Computed values

compound & symmetry & case & method & remark & result \\
\hline
La3Ta2N6 & I4/mmm & r²SCAN geometry & HSE06 hybrid DFT & - & Sharvin conductance per unit area through the (001) plane 0.0150 ×10¹⁵ S/m²; Sharvin conductance per unit area through the (100) plane 0.227 ×10¹⁵ S/m²; Sharvin conductance per unit area through the (110) plane 0.243 ×10¹⁵ S/m²; Sharvin conductance per unit area through the (101) plane 0.223 ×10¹⁵ S/m²; Sharvin conductance per unit area through the (111) plane 0.241 ×10¹⁵ S/m² \\
Sc3TlB & Pm-3m & r²SCAN geometry & LAK & - & Sharvin conductance per unit area through the (001) plane 0.416 ×10¹⁵ S/m²; Sharvin conductance per unit area through the (110) plane 0.396 ×10¹⁵ S/m²; Sharvin conductance per unit area through the (111) plane 0.391 ×10¹⁵ S/m² \\
Ba3Al5 & P63/mmc & r²SCAN geometry & r2SCAN meta-GGA & - & Sharvin conductance per unit area through the (0001) plane 0.246 ×10¹⁵ S/m²; Sharvin conductance per unit area through the (10-10) plane 0.185 ×10¹⁵ S/m²; Sharvin conductance per unit area through the (11-20) plane 0.187 ×10¹⁵ S/m²; Sharvin conductance per unit area through the (10-11) plane 0.207 ×10¹⁵ S/m² \\
Sr2PbGe2 & Cmmm & relaxed using the r2SCAN functional, a the shortest axis and b the longest & DFT (PBEsol) & - & Sharvin conductance per unit area through the (001) plane 0.320 ×10¹⁵ S/m²; Sharvin conductance per unit area through the (100) plane 0.328 ×10¹⁵ S/m²; Sharvin conductance per unit area through the (010) plane 0.273 ×10¹⁵ S/m²; Sharvin conductance per unit area through the (110) plane 0.336 ×10¹⁵ S/m²; Sharvin conductance per unit area through the (101) plane 0.372 ×10¹⁵ S/m²; Sharvin conductance per unit area through the (011) plane 0.333 ×10¹⁵ S/m² \\
NiAs-type IrSn & - & - & DFT (PBEsol) & not checked against measurements & Sharvin conductance per unit area through the (0001) plane 0.623 ×10¹⁵ S/m²; Sharvin conductance per unit area through the (10-10) plane 0.741 ×10¹⁵ S/m²; Sharvin conductance per unit area through the (11-20) plane 0.728 ×10¹⁵ S/m²; Sharvin conductance per unit area through the (10-11) plane 0.698 ×10¹⁵ S/m²; average Sharvin conductance per unit area over all plane orientations 0.686 ×10¹⁵ S/m² \\
K2Mg5Sn3 & I4/mmm & r²SCAN geometry & HSE06 hybrid DFT & - & Sharvin conductance per unit area through the (001) plane 0.0271 ×10¹⁵ S/m²; Sharvin conductance per unit area through the (100) plane 0.105 ×10¹⁵ S/m²; Sharvin conductance per unit area through the (110) plane 0.109 ×10¹⁵ S/m²; Sharvin conductance per unit area through the (101) plane 0.103 ×10¹⁵ S/m²; Sharvin conductance per unit area through the (111) plane 0.108 ×10¹⁵ S/m² \\
LuPdAl & P-62m & - & HSE06 hybrid DFT & not checked against measurements; the lattice has imaginary phonons at 295 K in one or more functionals & Sharvin conductance per unit area through the (0001) plane 0.737 ×10¹⁵ S/m²; Sharvin conductance per unit area through the (10-10) plane 0.439 ×10¹⁵ S/m²; Sharvin conductance per unit area through the (11-20) plane 0.446 ×10¹⁵ S/m²; Sharvin conductance per unit area through the (10-11) plane 0.737 ×10¹⁵ S/m²; average Sharvin conductance per unit area over all plane orientations 0.608 ×10¹⁵ S/m² \\
HfCo6Ge6 & P6/mmm & r2SCAN structure & LAK & - & Sharvin conductance per unit area through the (0001) plane 0.719 ×10¹⁵ S/m²; Sharvin conductance per unit area through the (10-10) plane 0.305 ×10¹⁵ S/m²; Sharvin conductance per unit area through the (11-20) plane 0.313 ×10¹⁵ S/m²; Sharvin conductance per unit area through the (10-11) plane 0.448 ×10¹⁵ S/m² \\
Zr3NiO & Cmcm & relaxed using the r2SCAN functional, a the shortest axis and b the longest & r2SCAN meta-GGA & - & Sharvin conductance per unit area through the (111) plane 0.540 ×10¹⁵ S/m² \\
LaOs2Si2 & I4/mmm & r2SCAN structure & r2SCAN meta-GGA & - & Sharvin conductance per unit area through the (001) plane 0.622 ×10¹⁵ S/m²; Sharvin conductance per unit area through the (100) plane 0.376 ×10¹⁵ S/m²; Sharvin conductance per unit area through the (110) plane 0.382 ×10¹⁵ S/m²; Sharvin conductance per unit area through the (101) plane 0.425 ×10¹⁵ S/m²; Sharvin conductance per unit area through the (111) plane 0.389 ×10¹⁵ S/m² \\
TaOsTe4 & Pmn21 & r2SCAN-relaxed structure, a < b < c & DFT (PBEsol) & without dispersion, so weakly bound layers or chains may lie too far apart & Sharvin conductance per unit area through the (001) plane 0.0455 ×10¹⁵ S/m²; Sharvin conductance per unit area through the (100) plane 0.188 ×10¹⁵ S/m²; Sharvin conductance per unit area through the (010) plane 0.0817 ×10¹⁵ S/m²; Sharvin conductance per unit area through the (110) plane 0.181 ×10¹⁵ S/m²; Sharvin conductance per unit area through the (101) plane 0.182 ×10¹⁵ S/m²; Sharvin conductance per unit area through the (011) plane 0.0716 ×10¹⁵ S/m² \\
Mg5Ga2 & Ibam & r2SCAN structure, axes c < a < b & r2SCAN meta-GGA & - & Sharvin conductance per unit area through the (111) plane 0.480 ×10¹⁵ S/m² \\
LuRhIn & Pnma & after r2SCAN structural relaxation, unit cell with b < a < c & HSE06 hybrid DFT & - & Sharvin conductance per unit area through the (001) plane 0.252 ×10¹⁵ S/m²; Sharvin conductance per unit area through the (100) plane 0.396 ×10¹⁵ S/m²; Sharvin conductance per unit area through the (010) plane 0.557 ×10¹⁵ S/m²; Sharvin conductance per unit area through the (110) plane 0.537 ×10¹⁵ S/m²; Sharvin conductance per unit area through the (101) plane 0.351 ×10¹⁵ S/m²; Sharvin conductance per unit area through the (011) plane 0.516 ×10¹⁵ S/m² \\
Ni3Sn & Pmmn & with the a axis shorter than b & RPBE & not checked against measurements & Sharvin conductance per unit area through the (111) plane 0.721 ×10¹⁵ S/m²; average Sharvin conductance per unit area over all plane orientations 0.710 ×10¹⁵ S/m² \\
ScAuAl & P-62c & r²SCAN geometry & r2SCAN + spin-orbit coupling & - & Sharvin conductance per unit area through the (0001) plane 0.333 ×10¹⁵ S/m²; Sharvin conductance per unit area through the (10-10) plane 0.157 ×10¹⁵ S/m²; Sharvin conductance per unit area through the (11-20) plane 0.152 ×10¹⁵ S/m²; Sharvin conductance per unit area through the (10-11) plane 0.271 ×10¹⁵ S/m² \\
Pt2NiGe & Fmmm & r2SCAN structure, axes a < b < c & r2SCAN meta-GGA & - & Sharvin conductance per unit area through the (001) plane 0.151 ×10¹⁵ S/m²; Sharvin conductance per unit area through the (100) plane 0.136 ×10¹⁵ S/m²; Sharvin conductance per unit area through the (010) plane 0.164 ×10¹⁵ S/m²; Sharvin conductance per unit area through the (110) plane 0.163 ×10¹⁵ S/m²; Sharvin conductance per unit area through the (101) plane 0.154 ×10¹⁵ S/m²; Sharvin conductance per unit area through the (011) plane 0.164 ×10¹⁵ S/m² \\